* γ-InSe (R3m) doped with Cl on 3.12% of the Se sites (5.3×10²⁰ cm⁻³), bulk layered crystal, periodic array of neutral dopants, site beside 3 In (in its layer's upper half, along z), at the undoped r2SCAN+rVV10 lattice, no spin-orbit coupling: r²SCAN on r²SCAN+rVV10 geometries (remark: not checked against measurements) Fermi energy measured from the bottom of the conduction band for rigid filling of the undoped host bands with as many electrons 0.771 eV, N(EF) of the undoped host with rigid bands filled to the same electron concentration 4.9e+21 per eV per cm³
* cubic SrTiO3 (Pm-3m) with a 4.17% F fraction on the O sublattice (2.1×10²¹ cm⁻³), periodic array of neutral dopants, at the undoped r2SCAN lattice, no spin-orbit coupling: HSE06 on r²SCAN geometries (remark: not checked against measurements; forms that distort the whole host were lower) Fermi energy measured from the bottom of the conduction band 0.244 eV
* bulk BAs (F-43m) in which S substitutes for 6.25% of the As (N_S = 2.3×10²¹ cm⁻³), periodic array of neutral dopants, at the undoped r2SCAN lattice, no spin-orbit coupling: TASK on r²SCAN geometries (remark: not checked against measurements) EF relative to the CB edge (undoped host, equal number of excess electrons, jellium countercharge) 0.468 eV
* bulk BP (F-43m) in which Ge substitutes for 6.25% of the B (N_Ge = 2.7×10²¹ cm⁻³), periodic array of neutral dopants, at the undoped r2SCAN lattice, no spin-orbit coupling: HSE06 on r²SCAN geometries (remark: not checked against measurements) EF relative to the CB edge (undoped host, equal number of excess electrons, jellium countercharge) 0.486 eV
* Ge-doped InGaZnO4 (R3m, 4% of In sites, 4.9×10²⁰ cm⁻³), crystal with Ga and Zn in separate layers, periodic array of neutral dopants, at the undoped r2SCAN lattice, no spin-orbit coupling: LAK on r²SCAN geometries (remark: not checked against measurements) Fermi energy measured from the bottom of the conduction band for rigid filling of the undoped host bands with as many electrons 0.762 eV, N(EF) of the undoped host with rigid bands filled to the same electron concentration 1.2e+21 per eV per cm³
* GaP (F-43m) at a substitutional S doping level of 3.9×10²⁰ cm⁻³ (P-site dopant fraction x = 1.56%), periodic array of neutral dopants, at the undoped r2SCAN lattice, no spin-orbit coupling: LAK on r²SCAN geometries (remark: not checked against measurements; the sampled k-points may miss some valleys) EF relative to the CB edge (undoped host, equal number of excess electrons, jellium countercharge) 0.138 eV
* In2O3 (space group Ia-3) with 6.25% of the In atoms replaced by Se (1.9×10²¹ cm⁻³), periodic array of neutral dopants, site beside 6 O, at the undoped r2SCAN lattice, site symmetry 1, no spin-orbit coupling: HSE06 on r²SCAN geometries (remark: not checked against measurements; another form is close in energy, and other methods may prefer it) Fermi energy measured from the bottom of the conduction band 1.400 eV
* In2O3 (space group Ia-3) with 4.17% of the O atoms replaced by I (1.9×10²¹ cm⁻³), periodic array of neutral dopants, at the undoped r2SCAN lattice, no spin-orbit coupling: TASK on r²SCAN geometries (remark: not checked against measurements) EF relative to the CB edge (undoped host, equal number of excess electrons, jellium countercharge) 1.611 eV
* AlAs (F-43m) at a substitutional Te doping level of 6.8×10²⁰ cm⁻³ (As-site dopant fraction x = 3.12%), periodic array of neutral dopants, at the undoped r2SCAN lattice, no spin-orbit coupling: HSE06 on r²SCAN geometries (remark: not checked against measurements) Fermi energy measured from the bottom of the conduction band for rigid filling of the undoped host bands with as many electrons 0.337 eV, N(EF) of the undoped host with rigid bands filled to the same electron concentration 3.5e+21 per eV per cm³
* BP (F-43m) at a substitutional Te doping level of 6.7×10²⁰ cm⁻³ (P-site dopant fraction x = 1.56%), periodic array of neutral dopants, at the undoped r2SCAN lattice, no spin-orbit coupling: TASK on r²SCAN geometries (remark: not checked against measurements) EF relative to the CB edge (undoped host, equal number of excess electrons, jellium countercharge) 0.199 eV
* Zn2SnO4 (P4122) with Cl at 1.5×10²¹ cm⁻³ on 3.12% of O sites, periodic array of neutral dopants, site beside 3 Zn and 1 Sn, at the undoped r2SCAN lattice, site symmetry 1, no spin-orbit coupling: HSE06 on r²SCAN geometries (remark: not checked against measurements) EF relative to the CB edge (undoped host, equal number of excess electrons, jellium countercharge) 1.439 eV
* hexagonal InN (P63mc) in which O substitutes for 1.39% of the N (dopant concentration 4.5×10²⁰ cm⁻³), periodic array of neutral dopants, at the undoped r2SCAN lattice, no spin-orbit coupling: LAK on r²SCAN geometries (remark: not checked against measurements) Fermi energy measured from the bottom of the conduction band for rigid filling of the undoped host bands with as many electrons 1.178 eV, N(EF) of the undoped host with rigid bands filled to the same electron concentration 1e+21 per eV per cm³